Q: What does r2SCAN+rVV10 give for the reaction O-H* + ZrCp(NMe2)3 → O-Zr(C5H5)(NMe2)2* + HNMe2 (first ligand exchange) on hydroxylated wurtzite ZnO(0001) surface with a bridging OH density of 5.6 nm⁻² (1.08 nm² slab cell) (remark: other bonds change too; the polar slab has an unscreened field)?
A: The formed Zr-O bond length in the final state (FS) is 1.88 Å.